Calculated properties

Fe2O6Sr (space group P-31m, #162) | PBEsol+DMFT (remark: not the ground state) | theoretical E_g: 1.36 eV
C4V3Zr (space group Pm-3m, #221) | DFT-HSE06 | Hill-averaged Poisson ratio: 0.213 | polycrystalline P-wave velocity: 9.667 km/s | v_t (polycrystal): 5.838 km/s | Debye temperature from elastic wave velocities: 898.9 K
PtSe6Sn2 (space group R-3, #148) | r2SCAN+D3(BJ) (remark: without LO-TO splitting) | highest optical phonon frequency at Γ: 239 cm^-1
Au2GeSb (space group R-3m, #166) | DFT-HSE06 | average volume per atom: 21.1 Å^3/atom
AlH5K2 (space group P4/mmm, #123) | vdW-DF3-opt1 | theoretical E_g: 2.17 eV
Rb4TeSe (space group P4/mmm) | DFT-PBEsol (remark: without LO-TO splitting) | highest optical phonon frequency at Γ: 96 cm^-1
Mg2Pt3Zn3 (space group Amm2, #38) | DFT-r2SCAN | average volume per atom: 15.3 Å^3/atom
B2GeO6Pb (space group R-3, #148) | vdW-DF2 | harmonic mean of the directional hole effective masses: 1.820 m_0